Calculated properties

## Ca3BN3 in P4/mmm
r2SCAN+rVV10 results
electrons' distance to the next band at their edge: 0.90 eV
holes' least distance to the next band, among the states near their edge: 0.00 eV
hole mass in the lightest direction: 0.54 mₑ
distance from the holes' edge to the other spin's: 0.00 eV
holes' distance to the next band at their edge: 0.00 eV

## GeSi3O8 in P3221
r2SCAN meta-GGA results
electrons' distance to the next band at their edge: 1.50 eV
holes' least distance to the next band, among the states near their edge: 0.00 eV
hole mass in the lightest direction: 5.34 mₑ
hole mass in the heaviest direction: 27.9 mₑ
distance from the holes' edge to the other spin's: 0.00 eV
holes' distance to the next band at their edge: 0.08 eV

## B1 MgO
a calculation of effective masses (r2SCAN on HSE06's structure, without spin-orbit coupling) results
remark: or more
electrons' distance to the next band at their edge: 5.00 eV
electrons' least distance to the next band, among the states near their edge: 5.00 eV

## Y2MoO3(SeO3)3 in P-1
r2SCAN+rVV10 results
electrons' distance to the next band at their edge: 0.11 eV
holes' least distance to the next band, among the states near their edge: 0.04 eV
hole mass in the lightest direction: 3.11 mₑ
hole mass in the heaviest direction: 8.02 mₑ
distance from the holes' edge to the other spin's: 0.00 eV
holes' distance to the next band at their edge: 0.15 eV

## SnGe2O6 in P42/mnm
r2SCAN+rVV10 results
electrons' distance to the next band at their edge: 3.08 eV
holes' least distance to the next band, among the states near their edge: 0.41 eV
hole mass in the lightest direction: 1.33 mₑ
hole mass in the heaviest direction: 1.91 mₑ
distance from the holes' edge to the other spin's: 0.00 eV
holes' distance to the next band at their edge: 0.80 eV

## Sn3GeO8 in P3221
r2SCAN meta-GGA results
electrons' distance to the next band at their edge: 1.79 eV
holes' least distance to the next band, among the states near their edge: 0.00 eV
hole mass in the lightest direction: 7.14 mₑ
hole mass in the heaviest direction: 42.88 mₑ
distance from the holes' edge to the other spin's: 0.00 eV
holes' distance to the next band at their edge: 0.02 eV

## Sr4As2O in I4/mmm
r2SCAN+rVV10 results
electrons' distance to the next band at their edge: 0.67 eV
holes' least distance to the next band, among the states near their edge: 0.00 eV
hole mass in the lightest direction: 0.96 mₑ
hole mass in the heaviest direction: 1.08 mₑ
distance from the holes' edge to the other spin's: 0.00 eV
holes' distance to the next band at their edge: 0.02 eV

## CdNbO3Cl in Pnma
r2SCAN+rVV10 results
electrons' distance to the next band at their edge: 0.30 eV
holes' least distance to the next band, among the states near their edge: 0.00 eV
hole mass in the lightest direction: 6.97 mₑ
hole mass in the heaviest direction: 10.91 mₑ
distance from the holes' edge to the other spin's: 0.00 eV
holes' distance to the next band at their edge: 0.09 eV

## Ba5In4Sb6 in Pmmn
r2SCAN+rVV10 results
electrons' distance to the next band at their edge: 0.02 eV
holes' least distance to the next band, among the states near their edge: 0.34 eV
hole mass in the lightest direction: 0.41 mₑ
hole mass in the heaviest direction: 0.63 mₑ
distance from the holes' edge to the other spin's: 0.00 eV
holes' distance to the next band at their edge: 0.53 eV

## K2BeSe2 in Ibam
r2SCAN meta-GGA results
electrons' distance to the next band at their edge: 1.00 eV
holes' least distance to the next band, among the states near their edge: 0.22 eV
hole mass in the lightest direction: 0.89 mₑ
hole mass in the heaviest direction: 13.54 mₑ
distance from the holes' edge to the other spin's: 0.00 eV
holes' distance to the next band at their edge: 0.39 eV

## Mg5(PO4)3F in P63/m
r2SCAN meta-GGA results
electrons' distance to the next band at their edge: 2.64 eV
holes' least distance to the next band, among the states near their edge: 0.00 eV
hole mass in the lightest direction: 3.93 mₑ
hole mass in the heaviest direction: 8.78 mₑ
distance from the holes' edge to the other spin's: 0.00 eV
holes' distance to the next band at their edge: 0.00 eV

## Cs2NaBiBr6 in Fm-3m
r2SCAN+rVV10 results
electrons' distance to the next band at their edge: 1.19 eV
holes' least distance to the next band, among the states near their edge: 0.21 eV
hole mass in the lightest direction: 2.35 mₑ
hole mass in the heaviest direction: 2.35 mₑ
distance from the holes' edge to the other spin's: 0.00 eV
holes' distance to the next band at their edge: 0.55 eV